Ti5Nb in Amm2, (110) slab, d_slab = 7.8 Å by r2SCAN meta-GGA → N(E) within ~0.2 eV of E_F 1.226 states/eV per atom
Y6PAs5 in C2/m, Ba_{Y} defect (site 1 of 2), on 1 of 18 sublattice sites by OFR2 → N(E) within ~0.4 eV of E_F 0.170 states/eV per atom
Ba3CaMg in Cmcm, (001) surface, 9.3 Å film by HSEsol → N(E) within ~0.2 eV of E_F 1.193 states/eV per atom
TaSi2 in P3_112, As_{Si} defect, on 1 of 18 sublattice sites by OFR2 → N(E) within ~0.4 eV of E_F 0.296 states/eV per atom
Ta3NbMo4 in P4/mmm, V substituting for Nb, 1 in 4 by r2SCAN meta-GGA → substitutional energy 0.3 eV
NH4At in P-43m, (110) slab, d_slab = 6.2 Å by PET-MAD-S 1.6 (machine-learned potential) → surface energy σ 0.1 J/m^2
TaMoSSe3 in P3m1, Ta_{i}^{×} defect, cell size N_atoms = 48 by r2SCAN-L → N(E) within ~0.4 eV of E_F 0.345 states/eV per atom
Hf2SnS4Se2 in P3m1, Bi substituting for S (site 4 of 4), 1 in 16 by DFT (PBEsol) → theoretical highest occupied to lowest unoccupied eigenvalue gap 0.000 eV
Ag4Cu5, film, in (001) orientation,, approximately 12 Å thick, {531} in cubic notation by optB88-vdW → N(E) within ~0.2 eV of E_F 0.290 states/eV per atom
Ga4NPAs2 in Amm2, As_{Ga}^{×} defect (next to 2 As and 2 P), cell size N_atoms = 32 by HSE06 hybrid DFT → theoretical largest gap near E_F 0.687 eV, theoretical highest occupied to lowest unoccupied eigenvalue gap 0.687 eV
Zr3S5Te in P31m, two-dimensional crystal, 3-layer stack by GLLB-SC → theoretical E_g 1.6 eV
Ba2InTe4 in P2_1/m, (100) slab, d_slab = 7.8 Å by DFT-LDA → N(E) within ~0.2 eV of E_F 0.118 states/eV per atom
V3GaN in Cmcm, Vac_{N}^{×} defect, cell size N_atoms = 30 by r2SCAN meta-GGA → N(E) within ~0.4 eV of E_F 0.706 states/eV per atom
Cu2HgSnSSe3 in Cm, Ge_{Sn} defect, on 1 of 4 sublattice sites by PET-MAD-S 1.6+D3(BJ) (machine-learned potential) → substitutional energy 0.3 eV
TiVSn2S8 in P2/m, two-dimensional crystal, 1-layer-thick film by rVV10 → E_f -0.7 eV per atom
La4Te7 in Cmm2 by r2SCAN+D3(BJ)-ATM → N(E) within ~0.4 eV of E_F 0.148 states/eV per atom